otherwise H-covered C(001)-2×1 (diamond), reaction BH2* → BH* + H* (decomposition of an adsorbed fragment; the group's H moves to a surface C atom that is bonded to its site) at the two atoms of one dimer (C-BH2 and bare C), 1.01 nm² cell | transition-state theory on ωB97M-V//r2SCAN+rVV10 (remark: r2SCAN+rVV10 missed its lab check on barriers; the surface rearranged as it relaxed) | log10 of the rate constant in s⁻¹ at 700 °C 7.8 | log10 of the rate constant in s⁻¹ at 900 °C 8.8 | log10 of the rate constant in s⁻¹ at 1100 °C 9.4
zinc-blende GaP (space group F-43m), N on P's site next to a vacancy of P, charge -1, atom: Ga with 1 N at 2.08 Å, 2 P at 2.44 to 2.60 Å and 1 Ga at 2.84 Å, 2.1 Å from the defect | r2SCAN ΔSCF (remark: such values missed their lab check, which had only other elements; one k-point can split like atoms by about 0.3 eV) | Ga 2p binding energy shift with respect to the pristine bulk -0.46 eV | Ga 2p BE shift due to initial-state effects, relative to the perfect lattice -0.40 eV | final-state term of the Ga 2p CLS (referenced to the defect-free bulk) -0.06 eV